PBE predicts that a (11-20) slab of NiAs-type titanium monoselenide (space group P6_3/mmc) has a γ_surf of 0.92 J m⁻².
r²SCAN+rVV10 predicts that SrMo2O11Se2 (space group P-1) has a hole polaron level above the VBM of 1.31 eV and a self-trapping energy for holes of 0.49 eV.
PBE predicts that a (010) slab of HoSbTe (space group Cmcm) has a γ_surf of 0.01 J m⁻².
r2SCAN predicts that Li2BeSiO4 (lithium beryllium silicate) (space group I-4) has a ΔE_f of -2.81 eV/atom.
LDA predicts that Nb3TiS6 (space group P6_322) has a density of 5.06 g/cc and a N(E_F) of 0.41 per eV per atom.
Our DFT code (r²SCAN) predicts that TiC on 1.8 nm HfO2 and 0.7 nm SiO2, oxygen plane with 3 C has a threshold voltage of 0.437 V, a log₁₀(J_gate) of -4.57 A/cm², a channel carrier density n_s of 3.81 10¹²/cm² and an effective WF of 4.64 eV.
r2SCAN predicts that K2Ge2O3 (space group I2_13) has a ΔE_f of -1.60 eV/atom.
HSE (33% exact exchange) defect energies in mass action gives GaSb with 40% AlSb, doped with 10^20.05 cm⁻³ Ge, grown at 700 °C with anion share 0 and 10^−3 bar of hydrogen, annealed at 350 °C a log10 of the hole concentration in cm⁻³ of 20.04, a log₁₀ of the solute saturation concentration in cm⁻³ of 20.11 and a supersaturation Δμ of -0.0257 eV.
GLLB-SC gives dolomite-type BaSnB2O6 a theoretical difference between the direct and fundamental band gaps (GLLB-SC) of 0.23 eV.
r²SCAN+rVV10 gives KPd3Si (space group Pm-3m) a ΔE_f of -0.13 eV/atom.
r²SCAN+rVV10 predicts that a (10-11) slab of ScBa3Te2S3 (space group P6_3/mcm) has a γ_surf of 0.66 J m⁻².
PBE gives BiLa2Cs (space group I4/mmm) (NM calculation) a cell volume per atom of 50.4 Å³ per atom.
r²SCAN+rVV10 gives Na2B3N3S (space group P321) a density of 2.01 g/cc, an energy relative to the most stable decomposition products of 76 meV atom⁻¹ and a cohesive energy of the solid of 5.58 eV/atom.
r2SCAN gives Au8Mg (space group P-31m) a cell volume per atom of 17.5 Å³ per atom.
r²SCAN+rVV10 predicts that Pd2CsP2 (space group I4/mmm) has a net magnetization of 0.00 μ_B/atom.
PET-MAD, on a structure that it relaxed and DFT didn't predicts that a (102) slab of ordered Mg0.5Zn0.5Pt (space group P4/mmm) has a C adsorption energy from a machine-learned potential (structure relaxed with the same potential) of 3.15 eV, a CH3 adsorption energy from relaxation with a machine-learned potential of 0.30 eV and an adsorption energy difference E_ads(C) − E_ads(CH3) from MLIP relaxations of 2.84 eV.
r2SCAN gives Co2SmGe2 (space group I4/mmm) (remark: 4f moments left out) a largest atom-resolved magnetic moment of 1.02 μ_B, a μ_0M of 0.00 T, a Fermi-level spin polarization magnitude of 0.0 % and an energy advantage of parallel spin alignment over the best alternative arrangement of -48 meV per magnetic atom.
r2SCAN predicts that Ti3AlNd3O12 (space group P1) has a shear modulus of 92 GPa and an E-modulus of 236 GPa.
VASP (PBEsol with hybrid band edges) gives a 4H-SiC sample with 10^20.15 gallium impurity atoms per cubic centimeter, grown at an anion share of 1 and a temperature of 2200 °C a supersaturation Δμ of 0.537 eV.
r2SCAN gives ordered In0.25Al0.75N (space group Pm) a theoretical band gap E_g of 2.88 eV.
PBEsol predicts that CH3/H-functionalized Ge(111) (CH3:H = 2:1, ε = −0.5%) has a grafting reaction energy of 0.305 eV per site.
r2SCAN predicts that a (001) slab of Pt2KP (space group P4/nmm) (alternative slab cut) has a γ_surf of 0.49 J m⁻².
r2SCAN predicts that InCo4Ce (space group R3m) has a cell volume per atom of 15.2 Å³ per atom.
Our DFT code (PBEsol) gives the Ru(0001) surface with 1 O, 2 Ru and 1 H atoms added (configuration 190529) an energy relative to the starting structure of -0.92 eV.